{"compound": "YScO2", "space_group": "R-3m", "method": "DFT (r2SCAN)", "a-axis length [Å]": 3.558, "c-axis lattice parameter [Å]": 18.29}
{"compound": "Ba2WO3F4", "space_group": "No. 9", "system": "Se replacing O (site 3 of 3), on 1 of 12 sublattice sites", "method": "hybrid DFT (HSE06)", "calculated widest DOS gap near the Fermi level EF [eV]": 3.489, "calculated ε(lowest unoccupied) − ε(highest occupied) [eV]": 3.489}